According to transition-state theory on optB88-vdW//r²SCAN+rVV10, the reaction [C2F3O2]* + Ru(tmm)(CO)3 → [C2F3O2]Ru(tmm)(CO)2* + CO (Ru(tmm)(CO)3 = tricarbonyl(trimethylenemethane)ruthenium) at a full inhibitor layer of CF3COOH (bound by CF3COOH + OH* → C2O2F3* + H2O; 3.4 per nm²), less one molecule per cell, on OH-terminated amorphous SiO2 (4.1 OH nm⁻²) (surface cell area 1.45 nm², p = 10 Pa) (remark: not checked against measurements; an unconfirmed saddle; one patch of a glass that a learned potential made; the slab has a lower form; with estimated vibrations) has a log10 of the net rate per site in s⁻¹ at 150 °C, ignoring competing reactions of -12.8, a log10 of the net rate per site in s⁻¹ at 250 °C, ignoring competing reactions of -10.7 and a log10 of the net rate per site in s⁻¹ at 350 °C, ignoring competing reactions of -9.3.
According to r²SCAN+rVV10//rev-vdW-DF2, the reaction Si2H6* → 2 SiH3* on Ru/Si-terminated CsCl-type RuSi(110) (remark: the same calculation in rev-vdW-DF2 missed its lab check; it probably has a faster way to split) has an apparent activation energy relative to the gas-phase reactant of -2.06 eV.
At the r²SCAN ΔSCF level, a substitutional antimony impurity at the lanthanum site in A-lanthanum(III) oxide (charge -2, on the O site with 4 La at 2.37 to 2.45 Å, atom: O with 5 La at 2.37 to 2.88 Å and 2 O at 2.89 to 3.00 Å, 3.0 Å from the defect) (remark: such values missed their lab check) shows an O 1s core-level shift relative to the same site in the perfect crystal of -0.42 eV, an O 1s core-level binding energy shift relative to the average over O sites in the perfect crystal of -0.68 eV, an initial-state component of the oxygen 1s XPS chemical shift, referenced to the same crystallographic site in the defect-free host of -0.49 eV and a core-hole screening component of the oxygen 1s XPS chemical shift vs. the same crystallographic site in the defect-free crystal of 0.07 eV.
According to ωB97M-V//ωB97X-D3(BJ), the gas-phase dissociative ionization e⁻ + Te(NH2)2 → Te(NH2)⁺ + NH2 + 2 e⁻ (remark: not checked against measurements; a ground state's spin is unsure) has a 0 K thermochemical limit for the reaction of 10.44 eV.
At the rev-vdW-DF2 level, BuOH adsorbed on bare β-Mo2N(001) (molecular adsorption, coverage 0.69 nm⁻²) (remark: the surface is metastable, as it has a lower form) shows a shortest O(adsorbate)-Mo(surface) bond length of 2.27 Å.
At the r²SCAN+rVV10 level, the reaction AsH3(g) → AsH2* + H* (dissociative adsorption) at the two atoms of one dimer (bare Si and bare Si) on clean Si(001)-(2×1) with one subsurface Ga atom just below the reaction site (periodic surface cell, 2.36 nm²) (remark: this method missed its lab check on barriers) shows a saddle-point energy relative to the separated reactants of -0.40 eV and an activation energy for the back reaction of 2.06 eV.
At the LAK on r²SCAN geometries level, an In atom (neighbours O at 2.11, 2.15, 2.33 and 2.34 Å; nearest metal Ga at 2.95 Å; 1.94 Å from the defect) with the most spin in its sphere at an O vacancy (charge +1; the missing O was bonded to 1 In, 1 Ga and 2 Zn; nearest metals In at 1.9 Å, Zn at 2.3 Å, Zn at 2.4 Å, Ga at 2.7 Å and Zn at 3.6 Å) in InGaZnO4 in a low-density amorphous state at 5.24 g/cm³ (remark: a learned potential made the glass; this form is never the stable one in HSE06) shows an atomic s spin population ρ_s in the PAW sphere of 0.189 electrons, a n_p↑ − n_p↓ within the atomic PAW sphere of 0.085 electrons and an on-site d spin population (PAW sphere) of -0.006 electrons.
According to r²SCAN+rVV10, the reaction Si-H + H2O → Si-OH + H2 of one molecule with one Si-H bond in a-SiCN:H with 39 at.% H (modeled as Si36N22C28H54) (at one 1.5 Å bond picked as typical, with the attacked Si bonded to 1 H, 1 N and 2 C, and the leaving H to 1 Si, at the transition state) (remark: the glass is a bond-switching model) has a net charge on the attacked Si by Bader partitioning of 2.84 e, a Bader effective charge of the departing H atom of -0.46 e, a partial charge (Bader) on the molecule's O of -1.34 e and an AIM charge on the hydrogen atom being transferred of 0.37 e.
At the r²SCAN+rVV10 level, the layered Ruddlesden-Popper perovskite Ca2HfO4 ((001) epilayer with 0% biaxial strain, Pbca structure) (remark: not checked against measurements) shows a mean bond distance around Ca of 2.353 Å, a d_min of Ca bonds of 2.241 Å, an effective number of neighbours coordinating calcium of 5.1, a maximum deviation of calcium from its ideal crystallographic position of 0.33 Å, a mean bond distance around Hf of 2.083 Å and a d_min of Hf bonds of 2.072 Å.
According to LAK on r²SCAN geometries, an O atom (bonded to 3 In and 1 Ga; 2.88 Å from the defect) at interstitial H (charge +1; as a hydroxyl; nearest metals In at 2.4 Å, Ga at 2.7 Å, In at 2.7 Å, In at 2.8 Å and In at 2.9 Å) in amorphous In-Ga-O with In:Ga = 3:1 (remark: such values missed their lab check; a learned potential made the glass) has an electric quadrupole coupling constant C_Q of the O-17 nucleus of 1.52 MHz.
At the RPBE//rev-vdW-DF2 level, CO adsorbed on Mo(110) precovered with 8.9 C per nm² (1.12 nm² cell) (remark: the same calculation in rev-vdW-DF2 missed its lab check on clean surfaces; the surface itself rearranges; the layer rearranges into a higher form than its reference, and a lower one may exist; the layer has a lower arrangement that the search missed; may include a further rebuilding of the surface) shows an adsorption energy ΔE_ads (exothermic negative) of -1.65 eV and an adsorption energy penalty vs. the clean surface (positive = weaker binding) of -0.20 eV.
According to r²SCAN+rVV10, a freestanding HfO2 membrane with (101) faces and 8 cation layers, derived from the polar oIII polymorph (Pca2_1) (polar axis [001], F-substituted surfaces, 2 O per 36 Å² on each face exchanged for 2 F apiece) (remark: not checked against measurements) has a polymorph energy of the bulk from which the slab was cut, measured from the monoclinic (P21/c) bulk of 44.8 meV per cation.
According to ωB97M-V//ωB97X-D3(BJ), the gas-phase dissociation SiCl2(NMe2)⁻ → SiCl(NMe2) + Cl⁻ (remark: not checked against measurements) has a ΔE of dissociation at 0 K of 1.38 eV.
At the PBEsol on rescaled r²SCAN geometries level, Cl trapped at a vacancy of Co in CoAl in Pm-3m (Cl next to 8 Al and 5 Co, including the vacancy's formation, Cl taken from Cl2 gas, removed Co referred to the pure element) (remark: not checked against measurements; run without spin, though r2SCAN would give the crystal moments) shows a heat of solution without zero-point correction of 4.06 eV and an energy of dissolution (r2SCAN ZPVE included) of 4.08 eV.
According to r²SCAN ΔSCF on r²SCAN+rVV10 geometries, an I atom (in I3Si; bonded to Si; one of 3 alike) of reacted SiI4 (split into I3Si (on Ru) and I (on Ru)) on Ru(0001) with 1 ML of H in fcc sites (adsorbed at an areal density of 0.99/nm²) (remark: its lab check passed, but had no case like this; other products may be lower) has an E_B(I 3d5/2) (E_F = 0, calibrated to one experimental line) of 619.22 eV.
According to transition-state theory on rev-vdW-DF2//r²SCAN+rVV10, the reaction Si-H* + SiMe3(NMe2) → Si-NMe2* + SiHMe3 (SiMe3(NMe2) = (dimethylamino)trimethylsilane) on Si(110) covered by a monolayer of hydrogen (one atom bound to each uppermost Si) (surface cell area 1.25 nm², p = 10 Pa) (remark: this method missed its lab check on sticking probabilities; with estimated vibrations) has a log10 of the net rate per site in s⁻¹ at 150 °C, ignoring competing reactions of -25.8, a log10 of the net rate per site in s⁻¹ at 250 °C, ignoring competing reactions of -21.3, a log10 of the net rate per site in s⁻¹ at 350 °C, ignoring competing reactions of -18.3 and a log10 of the net rate per site in s⁻¹ at 450 °C, ignoring competing reactions of -16.1.
At the scalar-relativistic Hartree-Fock level, a two-atom system of uncharged Mo and Pd in free space (ΔE = E_pair − ΣE_atom, lowest electronic state identified) (remark: not checked against measurements) shows an interaction potential at an internuclear distance of 2.2 Å of 1.466 eV.
According to r²SCAN+rVV10, the reaction Ga(CH3)3(g) → Ga(CH3)2* + CH3* (dissociative adsorption; Ga(CH3)2 goes to the N atom and CH3 to the Ga atom) at two bonded surface atoms (bare Ga and bare N) on clean (10-10) face of Al0.25Ga0.75N (periodic surface cell, 1.29 nm²) (remark: one random arrangement of the alloy) has a length of the newly formed Ga-N bond in the product of 1.91 Å and a length of the newly formed C-Ga bond in the product of 1.97 Å.
According to optB88-vdW//rev-vdW-DF2, loss of one I atom from adsorbed SiH3I to the surface, forming SiH3* and I*, on Si-terminated CoSi2(111) (remark: not checked against measurements) has a ΔE of reaction with adsorbates at infinite separation of -1.07 eV.
According to a mean-field microkinetic model on rev-vdW-DF2 (worse than guessing on published processes), thermal ALD of RuAl on Al-terminated RuAl(100) from Ru(chd)(CO)3, then Al(CH3)2Cl, then H2 (doses: 10 Pa for 2 s then 100 Pa for 10 s then 100 Pa for 10 s, with 5 s purges, chd: 1,3-cyclohexadiene) (remark: this model missed its lab check; growth from the precursor alone may be false; the model has no sink for the precursor's carbon, so any that stays limits growth; no growth of RuAl, with solid C favoured; that may be false, as this functional puts deposition too far uphill) has a net growth per cycle of aluminum at a deposition temperature of 100 °C of 0.00 atoms/nm² and a net growth per cycle of ruthenium at a deposition temperature of 100 °C of 0.00 atoms/nm².
According to r²SCAN+rVV10, 1L MoS2, adsorbed hydrogen at an areal density of 11.5 atoms/nm² (1.40 nm^2 surface supercell) (remark: a rebuilt layer, which a real surface needn't reach) has an average Bader charge on added H atoms coordinated to 1 S of 0.05 e and an average H–S distance for added H with 1 bonded S neighbours of 1.392 Å.
According to r²SCAN + transition-state theory, an O vacancy holding one H in amorphous In-Zn oxide (In:Zn = 1:5) (mean over sites) (remark: a learned potential made the glass; not checked against measurements) has a log10 of the jump rate in Hz at 100 °C, lowest-barrier H hop between metal neighbours, charge state +1 of -3.2, a log10 of the jump rate in Hz at 250 °C, lowest-barrier H hop between metal neighbours, charge state +1 of 1.5 and a log10 of the jump rate in Hz at 400 °C, lowest-barrier H hop between metal neighbours, charge state +1 of 4.1.
According to DFT (r2SCAN), Pca21-phase ZrO2 doped with 3.12% Ga and 3.12% Sc (cation-site basis) and containing 1.56% compensating O vacancies (O-site basis) (fully relaxed, single Zr30GaScO63 SQS) has an ε_r^S (static, mean) of 26.3, a κ along the long axis a (static, fixed strain) of 21.9, a constant-strain static dielectric constant, b-axis component of 27.3 and an ε_cc(0) at fixed strain, c being the polar axis of 29.9.
According to harmonic transition-state theory on rev-vdW-DF2, the elementary step *SiF3I → *SiF3 + *I on the Si/Ti-terminated (131) facet of TiSi2 (C54 structure, a < b < c) (remark: this method missed its lab check on barriers) has a log10(k_f/s⁻¹) at 200 °C of 11.6, a log10(k_f/s⁻¹) at 300 °C of 11.8, a log10(k_f/s⁻¹) at 400 °C of 12.0, a log10 k_b (s⁻¹ per site, unit coverages) at 300 °C of -4.3 and a log10 of the reactive sticking coefficient at 300 °C of 0.0.